Computed values

DD-r²SCAN predicts that the Rh_Hf defect in monoclinic HfO2 (net magnetization 1 μB (q = 0), 0 μB (q = -1)) (remark: such values missed their lab check) has an E(q = 0, R_eq of q = -1) − E(q = 0, R_eq of q = 0) of 0.81 eV, a S (q = 0, from the q = -1 geometry) of 15, an effective mode energy in charge state 0, one-dimensional 0/-1 configuration coordinate of 45 meV, an E(q = -1, R_eq of q = 0) − E(q = -1, R_eq of q = -1) of 0.85 eV, a S (q = -1, from the q = 0 geometry) of 16 and an effective mode energy in charge state -1, one-dimensional 0/-1 configuration coordinate of 45 meV.